Calculated properties

1. Zr2BiLiSe6 in Pmm2: GGA-PBEsol (remark: doubtful) direction-averaged hole mass mh (harmonic mean) 0.632 m_e
2. BaSrHf2O6 in P4/mmm, +1% biaxial strain in the (001) plane: GGA-PBE (remark: doubtful) direction-averaged hole mass mh (harmonic mean) 1.286 m_e